Calculated properties

r2SCAN with spin–orbit coupling gives tetragonal PtCo2Fe (I4/mmm) a m_orb(Fe) for M ∥ c of 0.061 Bohr magnetons, a m_orb(Pt) for M ∥ c of 0.107 Bohr magnetons, a Fe orbital moment for magnetization along [110] of 0.061 Bohr magnetons, a Co orbital moment for magnetization along [110] of 0.069 Bohr magnetons and a Pt orbital moment for magnetization along [110] of 0.112 Bohr magnetons.
r2SCAN with spin–orbit coupling predicts that Ni2Rh5Pt (I4/mmm) has a m_orb(Ni) for M ∥ c of 0.041 Bohr magnetons, a m_orb(Pt) for M ∥ c of 0.068 Bohr magnetons and a Pt orbital moment for magnetization along the a axis of 0.048 Bohr magnetons.